Simulation summary

## YCo2P2(100) surface [P4/nmm, No. 129], 3.9 Å film
PBEsol+SOC results
work function: 3.93 eV

## RhPt2Bi4(001) surface [C2/m, No. 12], 6.1 Å film
r²SCAN results
work function: 4.02 eV